Calculated properties

Task: estimate the RPBE//rev-vdW-DF2 result for the reaction CH3CHO* → CH3CO* + H* on Ru/Si-terminated CsCl-type RuSi(110) (remark: not checked against measurements).
Answer: surface reaction energy ΔE, each adsorbate in its own cell -0.10 eV